DFT results

* Ag-Cu-Al compound Ag₂Cu₇Al₃ (Imm2), neutral Al monovacancy (next to 2 Ag and 10 Cu), pure-element reservoirs, 36-atom supercell: r2SCAN defect formation energy 1.73 eV
* Ca-Pt-Au compound Ca₃Pt₂Au (Cmmm), (100) surface plane, 9.8 Å thick film: r2SCAN surface energy per unit area 0.71 J m-2
* Y₄GeBiTe₂ (P2/m): LDA volume per atom 27.3 Å³/atom
* NiC₂N₂Se₂ (C2/m): LDA volume per atom 16.1 Å³/atom
* Nb-Mo-Al compound Nb₆Mo₅Al (Immm), (001) surface plane, 20.3 Å thick film: PBEsol density of states within about 0.2 eV of the Fermi energy 0.788 states/eV per atom
* Au-Al compound AuAl (I4/mcm), (100) surface plane, 13.1 Å thick film: HSE06 (remark: doubtful: it includes the strain energy of another functional's geometry) surface energy per unit area 0.65 J m-2
* Ga₂ZnPo₃Te (Cm): r2SCAN ZnGa₂Po₄–ZnGa₂Te₄ mixing energy (Fmm2 endmembers as reference) 0.641 meV atom⁻¹
* titanium platinum nickel silicide (Ti₃Pt₂NiSi₃) (Imm2), neutral Pt monovacancy, calculated in a cell of 36 atoms: r2SCAN mean outward relaxation of the nearest neighbours around the defect -0.136 angstrom, maximum host-atom displacement 0.329 angstrom
* rutile germanium(IV) oxide (P4₂/mnm), Nb on the Ge site, 1 of 16 replaced: vdW-DF (remark: doubtful: it includes the strain energy of another functional's geometry) substitution energy -3.41 eV
* Mg₂SSe (I4̄2d), I on the S site, I doping level: 25%: rVV10 calculated largest eigenvalue gap in the neighborhood of the Fermi level 1.817 eV, calculated electronic gap between occupied and empty levels 0.000 eV
* Pb6SnS7 (Immm), neutral Cu interstitial, 28-atom cell, from the pure elements: PBEsol (remark: doubtful: it relaxed to a cell whose proportions differ from the given one's by over 8%) defect formation energy 1.13 eV
* Hf-Ni-Zn-In compound Hf₂Ni₄ZnIn (P3̄m1), (101̄0) surface plane, 7.2 Å thick film: r2SCAN average distance from each atom to its closest neighbor 2.407 angstrom, film thickness measured between the outermost atomic centers 5.823 angstrom, smallest interatomic separation 2.289 angstrom
* Pt-Ni-Cu compound Pt₄NiCu₄ (I4/mmm), (001) surface plane, 5.5 Å thick film: LDA WF 5.27 eV
* vanadium manganese telluride (VMn₃Te₈) (R3̄m), 2D sheet, N = 2 layers: HISS largest local spin magnetic moment μ_spin 4.098 μB
* CdAl4SbAs3Se (Pm): B1WC calculated band-gap energy 1.68 eV
* copper tin chloride (Cu₂SnCl₆), neutral Cu monovacancy in a sheet, pure-element reservoirs, 36-atom supercell: r2SCAN+D3(BJ)-ATM (remark: doubtful: it includes the strain energy of another functional's geometry) defect formation energy 0.00 eV
* hafnium platinum selenide (HfPt₃Se₈) (P3̄m1), neutral Pt monovacancy (site 2 of 2), pure-element reservoirs, 36-atom supercell: LDA (remark: doubtful: it includes the strain energy of another functional's geometry) defect formation energy 2.75 eV
* TiMo2Si2C5 (P3m1), neutral C vacancy (site 1 of 5), 40-atom cell, from the pure elements: HSE06 (remark: doubtful: it includes the strain energy of another functional's geometry) defect formation energy 0.80 eV
* Sr-Zn-Al compound SrZn₂Al₆ (P4/mmm), La on the Sr site, 1 of 4 replaced: MS-PBEl (remark: doubtful) density of states within about 0.4 eV of the Fermi energy 0.413 states/eV per atom
* chromium palladium antimonide (Cr₂Pd₉Sb) (P4/mmm): r2SCAN density of states within about 0.4 eV of the Fermi energy 0.916 states/eV per atom, spin polarisation near the Fermi level 43.06 %, largest local spin magnetic moment μ_spin 3.461 μB
* GeSi₄ (I4₁/a), neutral Ge monovacancy, Si-rich limit, 40-atom supercell: vdW-DF3-opt1 (remark: doubtful: it includes the strain energy of another functional's geometry) defect formation energy 3.73 eV
* Ba3AsPS8 (P3m1): PBE0-1/3 calculated band-gap energy 3.76 eV
* calcium tin telluride (CaSn₂Te₃) (P3̄m1), (112̄0) surface plane, 4.5 Å thick film: SOGGA calculated band-gap energy 1.71 eV
* cobalt aluminum silicide (Co₂AlSi) (Fm3̄m), Ga on the Si site, 1 of 8 replaced: HSE06 (remark: doubtful: it includes the strain energy of another functional's geometry) substitution energy 0.80 eV
* Al₄GeSiO₁₀ (Amm2), N on the O site (site 4 of 6), 1 of 30 replaced: HSE06 unit cell dimension a 9.297 angstrom, b-axis length 3.538 angstrom, unit-cell edge length c 9.296 angstrom, mean dopant-site bond length (CN = 3) 1.857 angstrom, per-atom volume change ΔV/V0 0.711 %
* Cd₃SbClI₂ (Pm), Te on the I site (2-fold site), 1 of 8 replaced: HSE06 (remark: doubtful) substitution energy 1.65 eV
* Fe-Co compound Fe₅Co₃ (R3̄m), Al on the Fe site (next to 5 Co and 3 Fe), 1 of 20 replaced: r2SCAN density of states within about 0.4 eV of the Fermi energy 0.359 states/eV per atom, spin polarisation near the Fermi level -18.96 %, total spin moment ms of the cell 72.29 μB, largest local spin magnetic moment μ_spin 2.996 μB
* NiTa2O6 (P42/mnm), Cu substituting for Ni, 1 in 4: r2SCAN total spin moment ms of the cell 7 μB, largest local spin magnetic moment μ_spin 1.690 μB
* titanium niobium aluminum nitride (TiNbAlN) (P6̄m2), neutral Ti monovacancy, calculated in a cell of 32 atoms: PBEsol density of states within about 0.4 eV of the Fermi energy 0.449 states/eV per atom
* Pt2CuZn (R-3m), neutral Pt vacancy, 36-atom cell, from the pure elements: BEEF-vdW (remark: doubtful: it includes the strain energy of another functional's geometry) defect formation energy 1.10 eV
* SrPdSb (P-6m2), (11-20) surface, 11.3 Å film: HISS+SOC WF 4.02 eV
* Cu-In compound Cu₃In (I4/mmm), (100) surface plane, 9.5 Å thick film: BEEF-vdW density of states within about 0.2 eV of the Fermi energy 0.351 states/eV per atom